Calculated properties

β-Lu2O7Si2 by r2SCAN => formation energy -3.5 eV/atom
monoclinic Ag2CF6MnO2 [C2/m], start: HSE06 by spin-polarised G0W0@HSE06 (with r²SCAN+U's spin-orbit coupling added) => HSE06+G0W0 band gap with spin-orbit coupling 4.82 eV, conduction band edge spin splitting (HSE06+G0W0 with SOC) 0.55 eV, separation between the CBM and the lowest empty d state in spin-orbit-corrected one-shot GW starting from HSE06 0.00 eV
tetragonal FeSe(001) surface [P4/nmm] by r2SCAN => surface formation energy 0.0 J/m^2
BiSc2F3 [P4mm] by r²SCAN+rVV10 => formation energy -3.0 eV/atom
monoclinic AlHf3N5 [C2/m] by r2SCAN => formation energy -1.8 eV/atom
tetragonal BBa2Be2C6KO18 [I-42d] by HSE06 => magnetic moment 0.0 μB per atom
monoclinic AlBaSn3 [Cm] by r2SCAN => formation energy -0.4 eV/atom
InNbF8 [P-1] by r²SCAN+rVV10 => magnetic moment 0.0 μB per atom
rhombohedral CSn [R-3m] by r²SCAN+rVV10 => ρ 6.58 g/cm^3, energy relative to competing phases 802 meV/atom, cohesive energy 4.79 eV/atom, DOS at the Fermi level 0.09 per eV per atom
hexagonal Mn11Mo2Ti6 [P-6m2] by r2SCAN => shear modulus 89 GPa, Young's modulus (Y) 205 GPa
orthorhombic PtSnY(210) surface [Pnma] by r2SCAN => surface formation energy 1.2 J/m^2
cubic BaPd6S8Ti [Pm-3] by r2SCAN => ρ 6.03 g/cm^3, cohesive energy 4.28 eV/atom, DOS at the Fermi level 0.52 per eV per atom
rhombohedral As4CrMg5 [R3m] by r²SCAN+rVV10 => magnetic moment 0.1 μB per atom
cubic MnN2O6 [Pa-3] by HSE06 => HSE06 mean altermagnetic band splitting 0.006 eV
orthorhombic Sn2W3 [Pmma] by r2SCAN => ρ 11.23 g/cm^3, energy relative to competing phases 89 meV/atom, cohesive energy 6.00 eV/atom, DOS at the Fermi level 0.31 per eV per atom
cubic CCo3Ga [Pm-3m] by r2SCAN => shear modulus 110 GPa, Young's modulus (Y) 282 GPa
rhombohedral MgNb [R-3m] by r2SCAN => ρ 5.08 g/cm^3, energy relative to competing phases 311 meV/atom, cohesive energy 3.76 eV/atom, DOS at the Fermi level 1.00 per eV per atom
AgBS2 [I-42d] by diffusion Monte Carlo on cohesion (with LDA's fixed nodes) => E_coh (DMC) 4.00 eV/atom
tetragonal MnO(112) surface [I-4m2] by r2SCAN => valence band maximum below the vacuum level 4.2 eV
In2Te3 [C2/m], no spin by r²SCAN+rVV10 => calculated smallest direct gap 0.92 eV [measured: In2Te3 (F-43m): smallest direct gap 1.14 eV (298 K)]
hexagonal C2MoTi [P63/mmc] by PBEsol => formation energy -0.6 eV/atom
Au3SeF [P1] by r²SCAN+rVV10 => magnetic moment 0.0 μB per atom
monoclinic Cu3O5SbSr [P21] by r2SCAN => calculated E_g 0.2 eV
monoclinic CdI2O [P21/c] by r²SCAN+rVV10 => average volume per atom 31 Å³/atom